DFT results

crystal	symmetry	case	theory	remark	energy of formation [eV per atom]
FeRu2Sc3	#123	-	AM05	doubtful: it includes the strain energy of another functional's geometry	-0.31
AlScTe2	#164	4:4 superlattice	HSE	-	-0.78
Ta2S	P4/nmm	-	r2SCAN+D3(BJ)	-	-0.74
GdKS2	#166	-	GGA-PBEsol	-	-1.92
CrMoP2	#164	1:1 superlattice	LDA	-	-0.67
CuRuSc2	#225	-	HSE	-	-0.54
ordered K0.5Rb0.5EuO2	#10	1:1 superlattice	GGA-PBEsol	-	-2.44
ordered Si0.5Ge0.5S2	#164	1:1 superlattice	rVV10	-	-0.44
ordered TiFeIrAl0.5Ga0.5	#115	1:1 superlattice	RPA@r2SCAN	-	-0.74
BiSnTe3	#11	-	MS-B86bl	doubtful: it includes the strain energy of another functional's geometry	-0.18
Y5P	R-3m	-	N12	doubtful: it includes the strain energy of another functional's geometry	-0.45
Nb4PdIn	Cmmm	-	GGA-PBEsol	-	-0.20